Calculated properties

Q: What does r2SCAN give for a VGa2Al8(001) slab (P-1) (6.9 Å film)?
A: The electronic DOS in a window of about ±0.2 eV centered on the Fermi energy is 0.477 states/eV per atom.

Q: What does PBEsol give for Ni2CuAl (I-4m2)?
A: The electronic DOS in a window of about ±0.2 eV centered on the Fermi energy is 0.512 states/eV per atom and the ⟨v_F⟩ is 4.768 10⁵ m/s.